First-principles data

Rb2HfClBr5 in I4mm by HSE06 hybrid DFT → length of lattice vector a 7.690 Å, c-axis lattice parameter 10.73 Å
In6As5Sb in #2, Ge_As center (site 2 of 3), 1-in-10 replacement by r2SCAN meta-GGA → length of lattice vector a 4.046 Å, cell parameter along the b axis 7.074 Å, c-axis lattice parameter 10.78 Å, mean dopant–neighbour distance over the 6 closest atoms 2.860 Å, atomic volume change ΔΩ/Ω0 0.200 %